Computed values

With LDA, we obtain for a two-dimensional structure of NbS2 (R-3m) (N = 4 layers) a DOS within ~0.2 eV of E_F of 0.630 states/eV per atom.
Calculations on the (11-20) surface of Ti3NiS6 (R-3) (11.5 Å film) with r2SCAN+rVV10 yield a DOS within ~0.2 eV of E_F of 0.376 states/eV per atom.
Calculations on BaPdAs (P-6m2) with HISS yield a DOS within ~0.2 eV of E_F of 0.315 states/eV per atom and a ⟨v_F⟩ of 7.866 10⁵ m/s.
Calculations on CaYRh2 (P4/mmm) with PBEsol yield a DOS within ~0.2 eV of E_F of 0.373 states/eV per atom, a ⟨v_F⟩ of 7.551 10⁵ m/s, a Hill shear modulus of 37.78 GPa, a polycrystalline Young's modulus (Hill) of 99.70 GPa, an elastic tensor component C11 of 147.5 GPa and an elastic tensor component C12 of 71.86 GPa.